DFT results

| Crystal | Symmetry | System | Functional | Result |
|---|---|---|---|---|
| Ta2WMoSe8 | P1, No. 1 | point defect As_Se (site 7 of 8), 1 in 16 | rVV10 | density of states within about 0.4 eV of the Fermi level 0.576 states/eV per atom |
| BaSbAs | P3m1 | - | GGA-PBEsol | formation energy -0.74 eV per atom |
| HgZn2Te3 | Pm | - | MGGAC | calculated widest gap near the Fermi level 1.720 eV; calculated gap between filled and empty levels 1.720 eV |
| Zr2Ti3C5 | Immm, No. 71 | (010)-oriented surface, 8.9 Å film | GGA-PBEsol | work function 4.26 eV |